Calculated properties

indium gallium zinc oxide (space group R3m, rhombohedral), Sc_Ga center, ordered approximant, 1×10²⁶ neutral defects/m³ / HSE06 (partly with r2SCAN force constants) + T-matrix and Boltzmann transport (remark: the same calculation in r2SCAN missed its lab check; the real, disordered material conducts heat much less well) / average phonon-defect scattering rate at 0.5 THz due to force-constant changes only 0.0010 ns⁻¹ / average phonon-defect scattering rate at 1 THz due to force-constant changes only 0.017 ns⁻¹ / average phonon-defect scattering rate at 1.5 THz due to force-constant changes only 0.096 ns⁻¹ / average phonon-defect scattering rate at 2 THz due to force-constant changes only 0.41 ns⁻¹ / average phonon-defect scattering rate at 3 THz due to force-constant changes only 12 ns⁻¹ / average phonon-defect scattering rate at 4 THz due to force-constant changes only 8.6 ns⁻¹
IrAl (space group Pm-3m), slip by 1/2[1-11] on (110), under 2% compressive biaxial strain in the plane / DFT-r2SCAN / magnitude of the slip vector 2.541 Å
Ru(0001) (clean surface), Cl atom (in Cl3Hf; bonded to Hf) of the adsorbed product of the step HfCl4 → HfCl3* + Cl*, coverage = 0.99/nm2 / r2SCAN ΔSCF on r2SCAN+rVV10 geometries (remark: not checked against measurements; the product may have lower forms) / Cl 2p3/2 binding energy plus the adsorbate-free surface's work function minus the 2p3/2 binding energy of Cl bonded to Hf in gaseous HfCl₄ -2.37 eV / Cl 2p3/2 initial-state shift vs. Hf-bound Cl in HfCl₄(g), adsorbate-free surface work function added -0.39 eV / final-state term of ΔBE(Cl 2p3/2) vs. Cl bonded to Hf in gas-phase HfCl₄, after adding the work function Φ of the adsorbate-free surface -1.98 eV
amorphous Al₂O₃ film surface with an areal OH density of 7.2/nm², reaction Mo(CO)6 → Mo(CO)5* + CO at a full inhibitor layer of isopropanol (bound by iPrOH + OH* → C3H7O* + H2O; 3.6 per nm²), less one molecule per cell,, 10 Pa gas pressure, 1.11 nm² cell / transition-state theory on HSE06-D3(BJ)//r2SCAN+rVV10 (remark: not checked against measurements; one patch of a glass that a learned potential made; the slab has a lower form; with estimated vibrations) / decadic logarithm of the rate coefficient in s⁻¹ for reaction out of the adsorbed state at 250 °C -2.9